1. regular silicon-silicon bond near the interface of SiO2 on Si0.5Ge0.5(001) biaxially strained to match silicon, 1.4 Å into the Si0.5Ge0.5 from interface 1, at a site bonded to 1 Ge + 1 O + 2 Si: r2SCAN (remark: one site in one model; one charge is only metastable; the same calculation in HSE06 missed its lab check) Fermi level position above the Si0.5Ge0.5 VBM where the stable charge state changes between +2 and 0 -1.29 eV, Fermi level position above the Si0.5Ge0.5 VBM where the stable charge state changes between 0 and -1 0.57 eV